DFT results

We ran r²SCAN on TiTa3Nb4 (space group P4/mmm, tetragonal) and found that its magnetic moment is 0.15 μB per atom.

We ran r²SCAN on SrCoN (space group Pnma, orthorhombic) and found that its Co magnetic moment is 1.53 Bohr magnetons and its N magnetic moment is 0.20 Bohr magnetons.

When CuNbO3 (space group P21/c) is calculated with r²SCAN, the electric field gradient Vzz at Cu is 6.50 ×10²¹ V/m², the η of the EFG at Cu is 0.13, the Cu quadrupolar coupling magnitude is 34.6 MHz, the highest Cu NQR frequency is 17.3 MHz, the electric field gradient Vzz at Nb is 5.03 ×10²¹ V/m² and the η of the EFG at Nb is 0.86.

When C13H18O3 (space group P21) is calculated with r2SCAN+rVV10, the Bader volume averaged over C sites is 9.1 Å^3, the Bader volume averaged over H sites is 6.3 Å^3 and the Bader volume averaged over O sites is 14.0 Å^3.